DFT results

## In5Se (Cm), (010) surface, 5.8 Å film
SOGGA results
work function: 3.97 eV

## cubic Rb₂PdF₆ (Fm-3m, cubic), (1 1 1) facet, 4.9 Å thick
HSE06 results
mean distance to the nearest neighbour: 2.139 Å
distance between the film's outermost nuclei: 2.260 Å
shortest distance between two atoms: 1.905 Å

## Ga6Al9As2P10Sb3 (C2), close pair
r²SCAN results
remark: doubtful: the reference from which the result counts may be unsound
interaction energy of the pair (negative for attraction): 0.049 eV

## orthorhombic TaIr (Pmma, orthorhombic), Sb substitutional on Ta (Sb_Ta) (site 1 of 2), 1 of 12 replaced
r²SCAN+rVV10+SOC results
density of states within about 0.4 eV of the Fermi level: 0.708 states/eV per atom

## Sc3HfPd4 (R-3m), (11-20) surface, 11.6 Å film
r²SCAN results
mean distance to the nearest neighbour: 2.735 Å
distance between the film's outermost nuclei: 9.492 Å
shortest distance between two atoms: 2.675 Å

## monoclinic Cs₃GaP₂ (P2₁/c, monoclinic), Si substitutional on Ga (Si_Ga) (site 1 of 2), 1 of 8 replaced
revTPSS results
remark: doubtful: it includes the strain energy of another functional's geometry
substitution energy: 0.36 eV

## TiCu2 (P6/mmm), (10-10) surface, 3.6 Å film
mTASK results
work function: 4.43 eV

## Ba2CdAsBi (Cmc21)
HSE06 results
formation energy: -1.02 eV per atom

## Pb2SnS2Te (P3m1), neutral S interstitial, 36-atom cell, from the pure elements
PBEsol results
formation energy: 0.80 eV

## monoclinic Y₂PdGa₂ (C2/m, monoclinic), (0 1 0) facet, 8.6 Å thick
r²SCAN results
surface energy: 1.44 J/m²

## tetragonal InGa₄P₂As₃ (I-4m2, tetragonal), (1 0 0) facet, 8.0 Å thick
HSE06 results
electron affinity: 3.78 eV

## orthorhombic In₂GaBAs₄ (Pmm2, orthorhombic), N substitutional on As (N_As) (next to 2 B), 1 of 16 replaced
HSE06 results
theoretical widest gap near the Fermi level: 0.610 eV

## tetragonal Hf₄AlP (I422, tetragonal)
MACE-MPA-0 (machine-learned potential) results
shear modulus (Hill average): 73.50 GPa
Young's modulus (Hill average): 189.2 GPa
elastic constant C11: 244.7 GPa
elastic constant C12: 126.3 GPa
elastic constant C13: 98.58 GPa
elastic constant C33: 205.8 GPa

## tetragonal VRh₂Ga (I4/mmm, tetragonal), neutral missing vanadium atom (Va_V), 32-site supercell, all Δμ = 0 relative to the elemental phases
vdW-DF2 results
remark: doubtful: it includes the strain energy of another functional's geometry
formation energy: 0.23 eV

## hexagonal SrPt₂Si (P6₂22, hexagonal), (11-20) facet, 10.3 Å thick
MS0 results
remark: doubtful: it includes the strain energy of another functional's geometry
surface energy: 1.39 J/m²

## orthorhombic YAlO₃, Zn substitutional on Al (Zn_Al), 1 of 8 replaced
r²SCAN results
net spin moment of the cell: 1 μB
largest spin moment on one atom: 0.165 μB

## TaRh2 (I41/amd), (001) surface, 6.0 Å film
r²SCAN results
mean distance to the nearest neighbour: 2.676 Å
distance between the film's outermost nuclei: 3.946 Å
shortest distance between two atoms: 2.649 Å

## MoCuAl2 (Cmmm), neutral Mo vacancy, 32-atom cell
PBEsol results
density of states within about 0.4 eV of the Fermi level: 0.373 states/eV per atom

## Cd2Hg2SSe3 (P3m1)
r²SCAN results
lattice constant a: 4.314 Å
lattice constant c: 14.06 Å

## tetragonal Fe₃Co₄ (I4/mmm, tetragonal), neutral Co antisite on the Fe site (Co_Fe) (site 1 of 2), Fe-rich case, periodic cell with 35 atoms
MS-B86bl results
remark: doubtful: it includes the strain energy of another functional's geometry
formation energy: 0.85 eV

## monoclinic In₃NAsSb (Cm, monoclinic), neutral missing In atom (v_In) (site 1 of 3), 36-site supercell, all Δμ = 0 relative to the elemental phases
r²SCAN results
formation energy: 1.54 eV

## AgInTe2 (I-42d), Lu substituting for In, 1 in 8
PET-OMAD-S (machine-learned potential) results
substitution energy: -1.13 eV

## hexagonal Ba₅Bi₃ (P6₃/mcm, hexagonal), Te substitutional on Bi (Te_Bi), 1 of 12 replaced
r²SCAN+rVV10+SOC results
density of states within about 0.4 eV of the Fermi level: 0.440 states/eV per atom

## CoPt2O6 (P-31m), (10-11) surface, 12.0 Å film
r²SCAN results
magnetic moment: 0.50 μB per atom